Calculated properties

* PbHfCSn (Pmm2): r2SCAN+rVV10 density of electronic states g(E) within roughly 0.2 eV on either side of the Fermi level 0.440 states/eV per atom, ⟨vF⟩ 5.415 10⁵ m/s
* inverse spinel MgGa2O4 (Imma), +2.25% uniaxial strain along [001]: DFT-PBEsol (remark: doubtful: the differences between the cells may be largely numerical noise or rounding) conduction-band effective mass 0.25 mₑ